Simulation summary

LAK on r²SCAN geometries run on amorphous indium gallium oxide with an atomic In:Ga ratio of 1:2, Ga atom (bonded to 4 O; 2.43 Å from the defect) at interstitial H (charge -1; as a hydroxyl; nearest metals Ga at 2.4 Å, Ga at 2.5 Å, Ga at 2.7 Å, Ga at 2.8 Å and In at 3.2 Å) (remark: such values missed their lab check; a learned potential made the glass; it may ionize in a larger cell; metals trap two of the electrons, and in HSE06 such forms are almost never as stable as charge +1) finished: ⁷¹Ga quadrupolar coupling constant C_Q = 19.6 MHz
RPBE//r²SCAN+rVV10 run on diamond(111), with one H on each top C atom, after adsorbing 2.3 H per nm², removal of one surface atom as CH(g), 0.88 nm² cell (remark: not checked against measurements; a rebuilt layer, which a real surface needn't reach; an upper bound) finished: ΔE_rem (minimum over sites found, any ligands supplied by the surface) = 9.68 eV
HSE06 on r²SCAN geometries run on interstitial Y in p-OSG (SiCOH), CH3/Si = 2/3, charge +1, mean over cells (remark: not checked against measurements; the glass is a bond-switching model; a saddle is unconfirmed; a lower path may be missing) finished: migration barrier over 10 Å from the lowest-energy site = 5.15 eV
DFT (r2SCAN) run on HfZrO4 (Pc), La on Hf's site, net spin 1 μB at charge 0 and 0 μB at charge -1 (remark: the same atoms are lower as another defect) finished: ΔQ (0/-1) = 2.80 amu^½ Å, peak atomic displacement for the 0/-1 charge-state pair = 0.19 angstrom
r²SCAN+rVV10 run on Q³ α-cristobalite SiO2(101) surface (4.9 SiOH nm⁻²), band of the O-H stretch of hydrogen-bonded OH bonded to Si (the higher in wavenumber of 2 such; one mode per cell) at the reacting site after the step Si-O-H* + HfCl4 → Si-O-HfCl3* + HCl (earlier: SiCl4 binds at O-H and loses Cl as HCl, then H2O replaces the grafted group's Cl with OH, releasing HCl (three times)), 1.6 nm² cell (remark: such values missed their lab check in r2SCAN+rVV10; the product may have lower forms) finished: harmonic normal-mode frequency = 3564 cm^-1, ω_harm (D in place of H) = 2597 cm^-1
r²SCAN ΔSCF on r²SCAN+rVV10 geometries run on hydroxylated wurtzite ZnO(0001), with 5.6 bridging OH per nm², surface Zn atom (bonded to 3 O, and to O of the adsorbate; 1.3 Å below the adsorbate-free surface's top heavy atom) beside the adsorbed product of the step O-ZnEt* + OH → O-Zn(OH)* + Et (earlier: ZnEt2 binds at O-H and loses Et as C2H6), coverage 0.92 per nm² (remark: its lab check passed, but had no case like this; the slab has an unscreened polarization field; the product may have lower forms) finished: Zn 2p3/2 final-state shift vs. the substrate line = 0.15 eV
DFT (r2SCAN) run on an extra Ag atom in organosilicate glass (SiCOH) with two methyl groups to three Si, charge +1, mean over cells (remark: the glass is a bond-switching model) finished: Bader net charge qB of Ag at the initial site of the migration path = 0.72 e, net spin moment at the start of migration = 0.0 Bohr magnetons, NN distance of Ag (initial state, IS, of the migration path) = 2.27 angstrom, network deformation energy of the glass in the initial configuration of the diffusion hop = 0.38 eV
r²SCAN ΔSCF on r²SCAN+rVV10 geometries run on F-terminated monoclinic HfO2(001) (7.6 bridging F/nm²), surface Hf atom (bonded to 4 O and 2 F, and to O of the adsorbate; 1.0 Å below the adsorbate-free surface's top heavy atom) beside intact adsorbed H2O, coverage 0.95 per nm² (remark: its lab check passed, but had no case like this; one of several forms of this termination; the surface is metastable, as it has a lower form; less sure for a transition metal in a compound) finished: EB(Hf 4f7/2) − EB(substrate Hf 4f7/2) = 0.20 eV, initial-state Hf 4f7/2 chemical shift referenced to the substrate signal = -0.16 eV, Hf 4f7/2 final-state shift vs. the substrate line = 0.36 eV
HSE06 on r²SCAN geometries run on amorphous Ga-Zn oxide (Ga:Zn = 5:1), Ga atom (bonded to 4 O; 3.37 Å from the defect) at interstitial H (charge -1; as H on metal; nearest metals Ga at 1.7 Å, Ga at 1.9 Å, Ga at 2.7 Å, Ga at 3.3 Å and Ga at 3.4 Å) (remark: such values missed their lab check; a learned potential made the glass; usually not the lowest form at this charge; the sign means little, as η is near 1) finished: ⁷¹Ga quadrupolar coupling constant C_Q = 9.5 MHz
RPBE//rev-vdW-DF2 run on decomposition of adsorbed Rh(CH2CHCH2)3 to adsorbed Rh(CH2CHCH2)2 and adsorbed CH2CHCH2 on the Rh(100) surface (remark: the path may not begin at the reactant's pose; it probably has a faster way to split; the saddle is mainly another motion than the bond's breaking) finished: Ea,app (from the gas-phase reactant) = -1.38 eV
ωB97M-V/C-PCM//B3LYP-D4 run on reaction of the F⁻ anion with Zr(OH)3–OZr(OH)3 (model compound for ZrO2) that cleaves the Zr–O linkage in water, 1 further explicit water, etchant at 1 mol/L, a path on which the metal first binds the new group (remark: this method missed its lab check; includes the metal's uptake of water; the metal may hold too few waters; with so few waters the separated reactants lie too high, so the etchant seems too reactive; forms with a further bridge, which can be much lower, were left out) finished: Gibbs energy change ΔG for forming the prereaction complex from the separated reactants at 25 °C = -49.5 kJ mol⁻¹, ΔG of TS1 for Zr-F bond formation at 25 °C with respect to the separate reactants = -44.1 kJ mol⁻¹, ΔG for forming the first intermediate, with the bond unbroken and a new non-water ligand on the metal, from the separate reactants at 25 °C = -133.0 kJ mol⁻¹, Gibbs free energy of the second transition state (H transfer) relative to the separated reactants at 25 °C = -66.0 kJ mol⁻¹, ΔG(separated reactants → Int2) at 25 °C, with the bond still intact and a new ligand other than water on the metal = -124.0 kJ mol⁻¹, free energy of the third transition state (Zr-O bond breaking) with respect to the isolated reactants at 25 °C = -58.2 kJ mol⁻¹
HSE06 (partly with r²SCAN force constants) + T-matrix and Boltzmann transport run on monoclinic ZrO2 (P21/c), C on Zr's site, neutral, C relaxed off the site, like an interstitial beside a vacancy, 1e20 defects/cm³ (remark: the same calculation in r2SCAN missed its lab check; the host's anharmonic force constants fit less well than usual) finished: average mass-only phonon-defect scattering rate at 8 THz = 54 ns⁻¹
DFT (PBEsol) run on hydroxylated α-Al2O3(0001), with 15.3 bridging OH per nm², band of the Al-O stretch of OH bonded to two Al (one mode per cell) at the reacting site after the step O-H* + O-SiMe2(NMe2)* → (O)2SiMe2* + HNMe2 (earlier: SiMe2(NMe2)2 binds at O-H and loses NMe2 as HNMe2), 1.4 nm² cell (remark: not checked against measurements; the product may have lower forms; less sure, as it couples to atoms that were held) finished: absolute IR intensity A per cell (E-field perpendicular to the surface) = 18 km/mol
transition-state theory on r²SCAN+rVV10 run on Si52N56H16 supercell representing Si-rich amorphous SiN:H with 13 at% H, reaction Si-H + HCl → Si-Cl + H2 of one molecule with one Si-H bond, at one 1.48 Å bond picked as typical, with the attacked Si bonded to 1 H, 2 N and 1 Si, and the leaving H to 1 Si (remark: not checked against measurements; the glass is a bond-switching model; the highest of 2 saddles; a higher saddle may lie on the way; no tunnelling or back reaction) finished: common logarithm of the preexponential factor A in s⁻¹ (T = 25 °C, zero-point contribution included) = 13.8, common logarithm of the rate constant in s⁻¹ at T = 400 °C, given a molecule neighboring the bond = 6.2, log10(r/s⁻¹) for the per-bond rate r at 400 °C and an equilibrium gas pressure of 1 bar = -5.3, common logarithm of the preexponential factor A in s⁻¹ (T = 400 °C, zero-point contribution included) = 13.7, common logarithm of the rate constant in s⁻¹ at T = 900 °C, given a molecule neighboring the bond = 9.5, log10(r/s⁻¹) for the per-bond rate r at 900 °C and an equilibrium gas pressure of 1 bar = -0.2
transition-state theory on RPBE with PBEsol's prefactor run on Zn/Zr(0001) (single adatom) (remark: the same calculation in r2SCAN+rVV10 missed its lab check on barriers; the program warned about an electronic state; the slab's magnetism may be an artefact; only a scale, as the barrier is under 3 kT) finished: rate constant k_hop(250 °C) per path, easiest direction = 1.4e+11 s⁻¹, rate constant k_hop(400 °C) per path, easiest direction = 2.6e+11 s⁻¹
B3LYP-D4/C-PCM with no outer waters run on uncharged aqueous species [Hg(CH2N5)(OH)(H2O)], T-shaped, singlet, ligand bound by 1 ring N; ligand, in any protonation state: 5-aminotetrazolate finished: max. harmonic vib. freq. = 3845 cm^-1
PBE0-D3(BJ)/SMD//B3LYP-D4 run on wet-etch step in which HF2⁻(aq) breaks the Ge-Ge bond of Ge(SiH3)2(OH)-GeH3 (cluster model of SiGe), 3 further explicit waters, etchant at 1 mol/L, direct path with no adduct (remark: this method missed its lab check; the change with temperature is unreliable; ωB97M-V's barriers for Ge and SiGe are far above those from measured etch rates) finished: log₁₀(k_TST/s⁻¹) per bond (80 °C, [etchant] = 1 M) = -8.1
hybrid DFT (HSE06) run on HfSiO4 (I41/amd, No. 141), copper on the hafnium site, charge 0, spin 3/2, about Cs symmetry, nucleus: O with 1 Si at 1.62 Å, 1 Cu at 2.18 Å and 1 Hf at 2.21 Å, 2.18 Å from the atom with the most spin, mean of 2 alike (remark: a lower, rearranged state exists; the ground state is unsure) finished: ¹⁷O hyperfine coupling (Axx + Ayy + Azz)/3 = -16.8 MHz, ¹⁷O dipolar hyperfine coupling T (A∥ = a_iso + 2T) = -3.72 MHz, ¹⁷O quadrupolar coupling constant CQ = 3.87 MHz, electric field gradient asymmetry parameter = 0.84, Voronoi atomic spin population ρ = 0.070 electrons, local s-channel spin population (PAW-sphere projection) = 0.007 electrons
DFT-LDA run on Sc/Mo co-substituted Pca2₁ Hf0.5Zr0.5O2 (Sc on 12.5% of cation sites, Mo on 6.25% of cation sites), stress-free, one quasi-random Hf13Zr13Sc4Mo2O64 cell, single domain, axis 1 the long one and 3 along the polarization as counted from fluorite (remark: not checked against measurements) finished: stress-form piezoelectric constant (e33) = -1.83 C m⁻², stress-form piezoelectric constant (e31) = -1.82 C m⁻², stress-form piezoelectric constant (e32) = -1.77 C m⁻², stress-form piezoelectric constant (e15) = -0.33 C m⁻², stress-form piezoelectric constant (e24) = 0.74 C m⁻²
DD-PBE0 on r²SCAN geometries run on additional tungsten atom in the amorphous Si3N4 matrix, Fermi level at mid-gap (remark: not checked against measurements; a learned potential made the glass; no lower charge was tried; the guest binds to a flaw of the glass in some cells) finished: stable charge state q = 0.00 e
DFT (r2SCAN) run on ZB InP, complex formed by phosphorus on the indium site and oxygen on the phosphorus site, charge +3, C3v symmetry, atom: the defect's P, with 1 O and 3 P as neighbours finished: highest single-atom vibrational wavenumber with all other atoms frozen = 671 cm^-1, Einstein wavenumber along the intermediate principal axis (all other atoms fixed) = 347 cm^-1, ν̃_E (softest axis, all other atoms fixed) = 347 cm^-1
r²SCAN ΔSCF run on amorphous In-Zn oxide (In:Zn = 1:5), O atom (of a hydroxyl; neighbours Zn at 2.04 Å (which has 4 O), Zn at 2.05 Å (4 O), In at 2.14 Å (5 O); H at 0.979 Å; 0.98 Å from the defect) at interstitial H (charge +1; as a hydroxyl; nearest metals In at 2.5 Å, Zn at 2.5 Å, Zn at 2.6 Å, Zn at 2.8 Å and Zn at 2.8 Å) (remark: a learned potential made the glass; includes a lasting rearrangement of the glass; without the cell's charged background, about 0.2 eV higher per unit of positive charge) finished: O 1s core-level shift (CLS) from the mean O binding energy in the pristine film = 1.79 eV
harmonic transition-state theory on optB88-vdW//rev-vdW-DF2 run on reaction ZrCp2Cl2* + SiCl3* → ZrCp2Cl* + SiCl4* on Si-terminated ZrSi2(021) (axes c < a < b) (remark: the same calculation in rev-vdW-DF2 missed its lab check on barriers) finished: common logarithm of the rate constant of the forward reaction in s⁻¹ per site, at 200 °C and unit coverages = -0.8, common logarithm of the rate constant of the forward reaction in s⁻¹ per site, at 300 °C and unit coverages = 1.4, common logarithm of the rate constant of the forward reaction in s⁻¹ per site, at 400 °C and unit coverages = 2.9
DFT (r2SCAN) run on a Ge dangling bond (backed by two Si and one Ge) with added OH near the interface of SiO2 on relaxed Si0.5Ge0.5(001), 0.5 Å into the Si0.5Ge0.5 from interface 2 (remark: one site in one model; shallow levels aren't counted; a lower structure may be missing) finished: sole stable charge state within the Si0.5Ge0.5 band gap = 0.00 e
r²SCAN+rVV10 run on isolated Cu atom adsorbed on 1L-WSe2 at +3% biaxial strain (remark: this method missed its lab check on barriers) finished: adatom migration barrier for hopping in the most favorable direction = 0.298 eV
DFT (r2SCAN) run on Si dangling bond (backed by two Si and one Ge) with added F near the interface of HfO2/SiO2 on Si0.5Ge0.5(001) strained to Si, 0.6 Å into the Si0.5Ge0.5 from interface 4, the lower (001) face of Si0.5Ge0.5 against SiO2 (remark: one site in one model; shallow levels aren't counted; a lower structure may be missing) finished: sole stable charge state within the Si0.5Ge0.5 band gap = 0.00 e
DFT (r2SCAN) run on diamond-cubic Ge (Fd-3m), S on Ge's site next to Sn on Ge's site, in its lowest form at each charge finished: relaxation volume in charge state +2 with the Fermi level at the valence band maximum = 15.0 Å^3, relaxation volume for q = +2, EF at the CBM = 29.9 Å^3, formation energy shift per percent of tensile biaxial (001) strain, q = +2, at EF = EV = -88 meV/%, strain derivative of the defect formation energy for uniaxial stress along [110] (tensile strain positive), charge state +2, EF at the VBM, minimum over defect orientations = -47 meV/%, upper limit over orientations of the formation energy vs. tensile strain slope, uniaxial stress along [110], charge +2, Fermi energy at the valence band edge = -39 meV/%
rev-vdW-DF2 run on AbbA CbA-stacked HfSSe/GaSe heterobilayer with HfSSe on top (Se-Hf-S from the bottom), sites lettered from the bottom, anions in capitals, strained to a common lattice (remark: not checked against measurements) finished: electrostatic potential of the top vacuum region relative to the bottom one = -13.3 mV, interlayer shear mode of rigid layers = 15.1 cm^-1, interlayer breathing mode of rigid layers = 26.8 cm^-1
DD-r²SCAN run on hexagonal La2O3 (P-3m1, No. 164), complex formed by nitrogen on the oxygen site and hafnium on the lanthanum site, in its lowest form at each charge (remark: not checked against measurements) finished: relaxation volume in charge state -1 with the Fermi level at the valence band maximum = -2.4 Å^3, relaxation volume for q = -1, EF at the CBM = -2.9 Å^3
LDA + Landauer transport run on Co replacing Sc at the Σ = 3 (112)[1-10] symmetrical tilt grain boundary in Cu3Au-type Al3Sc, 1.22 solute atoms per nm² (remark: the same calculation in r2SCAN missed its lab check on pure metals' clean boundaries; what a magnetic solute adds depends strongly on the functional; the functionals differ on the solute's moment; may not be converged; its magnetic state is unsure) finished: solute-induced increase in specific grain boundary resistance = 0.22 fΩ m², resistance-area product = 1.95 fΩ m², 1 − T̄ (T̄ = mean electron transmission probability) = 52.4 %, Landauer conductance per unit area = 0.2680 ×10¹⁵ S/m²
DD-RSH-CAM run on LiNbO3-type LiTaO3, platinum on the lithium site (remark: a further charge may be stable) finished: lowest charge state that is stable = -1 e
DFT (PBEsol) run on rs-GaN with 16.7 cation% Ca and 8.33 cation% Nb, stress-free, one quasi-random Ga36Ca8Nb4N48 cell (remark: the same calculation in r2SCAN+rVV10 missed its lab check) finished: ΔE vs. wurtzite (B4) = 438.1 meV per formula unit